Computed values

Crystal  Space group  Theory  Net moment [μB per atom]
MnFe2Pt2Pd  P4/mmm  revTPSS  1.8